| formula | space group | case | functional | remark | result | expt. |
|---|---|---|---|---|---|---|
| orthorhombic Fe₆Co₂PtNi₃ | Amm2 | Ru_{Fe} (site 2 of 3), 8.33% Ru | DFT (PBEsol) | - | lattice parameter along the a axis 3.546 Å; lattice parameter b 5.046 Å; cell parameter along the c axis 15.13 Å; mean dopant–neighbour distance over the 12 closest atoms 2.540 Å; ΔV/V (per-atom volumes) 0.490 % | - |
| tetragonal RhPd | P4/mmm | (110) slab, 9.6 Å film | DFT (PBE) | - | theoretical E_gap 0.00 eV | - |
| In2AlAs2Sb | P3m1 | neutral Sb vacancy, 24-atom cell | DFT-LDA | doubtful | total magnetic moment per cell 0.000 μ_B; highest spin magnetic moment among all atomic sites 0.000 μ_B | - |
| Bi₂Sb₂SeSTe₄ | - | sheet | SevenNet-0+D3(BJ) (machine-learned potential) | doubtful: the cell and its end members may not have kept one structure | alloy formation energy referenced to the corresponding BiSbSeTe₂ and BiSbSTe₂ sheets 0.106 meV/atom | - |
| alpha-Sr2VO4 | I4/mmm | (001) surface, 18.9 Å film | DFT (PBEsol) | doubtful | specific surface energy 0.69 J m⁻² | - |
| hexagonal SrIn₂SbP | P6₃mc | (112̄0) slab, 4.4 Å film | MACE-MPA-0 (machine-learned potential) | - | specific surface energy 0.42 J m⁻² | - |
| perovskite GdScO₃ | - | (100) slab, 5.8 Å film | DFT (PBE) | - | ionization energy 5.54 eV | - |
| orthorhombic MgCdZn₂S₄ | Amm2 | V_{Cd}⁰, 32-atom cell, from the pure elements | PET-OMat-S (machine-learned potential) | - | formation energy E_f 3.77 eV | - |
| Au2O3 | Fdd2 | (010) surface, 12.8 Å film | r2SCAN meta-GGA | - | specific surface energy 1.42 J m⁻² | - |
| ScSb₃Se₂Te₄ | - | V_{Sb}⁰ (site 3 of 3) in a sheet, 20-atom cell, from the pure elements | PET-OMat-S (machine-learned potential) | doubtful: the cell, or its vacuum, may be too small for this result | formation energy E_f 1.20 eV | - |
| tetragonal TaP | I4₁md | - | r2SCAN meta-GGA | - | lattice parameter along the a axis 3.320 Å | a = 3.319, c = 11.341 Å (NbAs type) |
| orthorhombic BGaAlP₃ | Imm2 | (010) slab, 3.6 Å film | DFT (PBEsol) | - | ionization energy 5.22 eV | - |